[RPBE ΔSCF on r2SCAN+rVV10 geometries] uncovered (110) face of tungsten, Cl atom (in BCl2; bonded to B, and to W of the surface) of the adsorbed product of the step BCl3 → BCl2* + Cl*, coverage 0.88 per nm² (remark: not checked against measurements; the product may have lower forms): Cl 2p3/2 binding energy shift relative to Cl bonded to B in gas-phase BCl₃ (work function of the adsorbate-free surface added) = -2.86 eV
[HSE06 ΔSCF on r2SCAN+rVV10 geometries] hydroxylated (001) face of monoclinic-phase HfO₂ bearing 7.6 bridging OH groups per square nanometer, Cl atom (in Cl5Si2; bonded to Si; Cl-Si 2.04 Å; one of 2 alike) of the adsorbed product of the step O-H* + Si2Cl6 → O-Si(SiCl3)Cl2* + HCl (SiCl3 = trichlorosilyl), coverage 0.95 per nm² (remark: not checked against measurements; the product may have lower forms): ΔBE(Cl 2p3/2) vs. Cl bonded to Si in Si₂Cl₆(g) = -1.87 eV
[r2SCAN ΔSCF on r2SCAN+rVV10 geometries] GaAs(110) (clean surface), Cl atom (bonded to Ta; one of 5 alike) of intact adsorbed TaCl5, coverage 0.74 per nm² (remark: not checked against measurements; less sure, as electrons probably drifted into a level that the hole pulls down): Cl 2p3/2 BE shift from the 5-atom average of Cl bonded to Ta in gas-phase TaCl₅ = -1.97 eV, final-state effect on the Cl 2p3/2 BE shift, referenced to Cl bonded to Ta in the gas-phase TaCl₅ molecule (average of 5 such atoms) = -1.81 eV
[PBEsol ΔSCF on r2SCAN+rVV10 geometries] OH-terminated α-cristobalite SiO₂(101) bearing 4.9 single Si–OH groups per square nanometer, Cl atom (in ClH3NSi; bonded to Si) of the adsorbed product of the step O-SiHCl2* + NH3 → O-SiHCl(NH2)* + HCl (earlier: SiHCl3 binds at O-H and loses Cl as HCl), coverage 0.61 per nm² (remark: not checked against measurements; the product may have lower forms): ΔBE(Cl 2p3/2) vs. Cl bonded to Si in SiHCl₃(g) = -0.62 eV
[PBEsol ΔSCF on r2SCAN+rVV10 geometries] pristine α-Al₂O₃(0001), Cl atom (in Cl3Si; bonded to Si) of the adsorbed product of the step SiCl3* → SiCl2* + Cl* (earlier: Si2Cl6 dissociates at its bond to SiCl3; SiCl3 = trichlorosilyl), coverage 0.73 per nm² (remark: not checked against measurements; the product may have lower forms): ΔBE(Cl 2p3/2) vs. Cl bonded to Si in Si₂Cl₆(g) = -2.30 eV
[PBEsol ΔSCF on r2SCAN+rVV10 geometries] Si(100)-(2×1) with the dangling bond of every dimer atom saturated by one Cl, Cl atom (in AlCl2; bonded to Al; one of 2 alike) of reacted AlMeCl2 (split into AlCl3 (with Cl from the slab, with no bond to the surface) and CH3 (on Si)), coverage 0.85 per nm² (remark: not checked against measurements; other products may be lower): core-level Cl 2p3/2 binding-energy shift (relative to Cl bonded to Al in gaseous AlMeCl2) = -0.99 eV
[PBEsol ΔSCF on r2SCAN+rVV10 geometries] bare β-Ga2O3(010), Cl atom (in Cl3Zr; bonded to Zr, and to Ga of the surface; one of 2 alike) of reacted ZrCl4 (split into Cl3Zr (on Ga and O) and Cl (on Ga)), coverage 0.73 per nm² (remark: not checked against measurements; the surface is metastable, as it has a lower form; other products may be lower): ΔBE(Cl 2p3/2) vs. Cl bonded to Zr in ZrCl₄(g) = -1.34 eV
[PBEsol ΔSCF on r2SCAN+rVV10 geometries] uncovered (111) face of iridium, Cl atom (bonded to Si) of intact adsorbed SiCl2, coverage 0.98 per nm² (remark: not checked against measurements; at best metastable, as a reacted form is lower): Cl 2p3/2 binding energy shift relative to Cl bonded to Si in gas-phase SiCl₂ (work function of the adsorbate-free surface added) = -1.63 eV
[PBEsol ΔSCF on r2SCAN+rVV10 geometries] hydroxylated (001) surface of anatase TiO₂ with 4.7 terminal OH groups per nm², Cl atom (in Cl2HOTi; bonded to Ti; one of 2 alike) of the adsorbed product of the step O-TiCl3* + H2O → O-TiCl2(OH)* + HCl (earlier: TiCl4 binds at O-H and loses Cl as HCl), coverage 0.78 per nm² (remark: not checked against measurements; the real surface's full reconstruction is left out; the product may have lower forms): ΔBE(Cl 2p3/2) vs. Cl bonded to Ti in TiCl₄(g) = -1.75 eV
[HSE06 ΔSCF on r2SCAN+rVV10 geometries] Ge(100)-(2×1), with one OH and one H on each dimer, and every OH on the same side of the row, Cl atom (bonded to Hf; one of 4 alike) of intact adsorbed HfCl4, coverage 0.78 per nm² (remark: not checked against measurements; at best metastable, as a reacted form is lower): ΔBE(Cl 2p3/2) vs. Cl bonded to Hf in HfCl₄(g) = -3.10 eV
[PBEsol ΔSCF on r2SCAN+rVV10 geometries] NiAl(110) (clean surface), Cl atom (bonded to W, and to Al of the surface; Cl-W 2.73 Å, Cl-surface Al 2.26 Å; one of 2 alike) of intact adsorbed WCl6, coverage 1.08 per nm² (remark: not checked against measurements; partly dissociated, with a bond stretched by over 18%; may be in another magnetic state; at best metastable, as a reacted form is lower): Cl 2p3/2 binding energy shift relative to Cl bonded to W in gas-phase WCl₆ (work function of the adsorbate-free surface added) = -2.50 eV
[RPBE ΔSCF on r2SCAN+rVV10 geometries] bare cubic TaN(100), distorted, Cl atom (bonded to W, and to Ta of the surface; Cl-W 2.51 Å, Cl-surface Ta 2.46 Å; one of 2 alike) of intact adsorbed WCl5, coverage 0.65 per nm² (remark: not checked against measurements; the thin slab distorts; the surface is metastable, as it has a lower form; the slab is probably too thin, so it may be 0.4 eV off): Cl 2p3/2 binding energy shift relative to Cl bonded to H in gas-phase HCl (work function of the adsorbate-free surface added) = -4.94 eV
[PBEsol ΔSCF on r2SCAN+rVV10 geometries] bare (001) surface of C54-TiSi₂, Cl atom (bonded to Ti of the surface) of reacted SiMe2Cl2 (split into C2H6ClSi (on Si and Ti) and Cl (on Ti)), coverage 0.64 per nm² (remark: not checked against measurements; the thin slab distorts; the surface is metastable, as it has a lower form; other products may be lower): core-level Cl 2p3/2 binding-energy shift (relative to Cl bonded to Si in gaseous SiMe2Cl2, after adding the adsorbate-free surface's work function) = -3.77 eV
[r2SCAN ΔSCF on r2SCAN+rVV10 geometries] uncovered (110) face of tantalum, Cl atom (bonded to 3 Ta of the surface) of the adsorbed product of the step HfCl4 → HfCl3* + Cl*, coverage 0.81 per nm² (remark: not checked against measurements; the product may have lower forms): Cl 2p3/2 binding energy shift relative to Cl bonded to Hf in gas-phase HfCl₄ (work function of the adsorbate-free surface added) = -1.51 eV, Cl 2p3/2 BE shift, initial-state part (adsorbate-free surface WF added, reference: Cl bonded to Hf in gas-phase HfCl₄) = 1.36 eV, Cl 2p3/2 BE shift due to final-state effects, referenced to Cl bound to Hf in HfCl₄ vapor (WF of the adsorbate-free surface added to the BE) = -2.87 eV
[PBEsol ΔSCF on r2SCAN+rVV10 geometries] uncovered (111) face of rhodium, Cl atom (in Cl4W; bonded to W) of the adsorbed product of the step WCl5 → WCl4* + Cl*, coverage 1.01 per nm² (remark: not checked against measurements; the product may have lower forms): Cl 2p3/2 binding energy shift relative to Cl bonded to H in gas-phase HCl (work function of the adsorbate-free surface added) = -3.82 eV
[r2SCAN ΔSCF on r2SCAN+rVV10 geometries] Mo(110), with half a layer of O in threefold hollows (2×1), Cl atom (bonded to 3 Mo of the surface) of reacted WCl5 (split into Cl4W (on Mo and O) and Cl (on Mo)), coverage 0.89 per nm² (remark: not checked against measurements; other products may be lower): Cl 2p3/2 binding energy shift relative to Cl bonded to H in gas-phase HCl (work function of the adsorbate-free surface added) = -3.43 eV, Cl 2p3/2 BE shift, initial-state part (adsorbate-free surface WF added, reference: Cl bonded to H in gas-phase HCl) = 0.89 eV, Cl 2p3/2 BE shift due to final-state effects, referenced to Cl bound to H in HCl vapor (WF of the adsorbate-free surface added to the BE) = -4.32 eV